[DFT (PBEsol)] Y solute at the Σ13 (431)/[-111] symmetrical tilt grain boundary of bcc Mo, one solute atom per 1.01 nm² (remark: only its sign in r2SCAN was checked against measurements): change in Griffith work of interfacial separation per solute atom (Rice-Wang, negative if embrittling), solute at the energetically preferred site on either fracture surface = -1.53 eV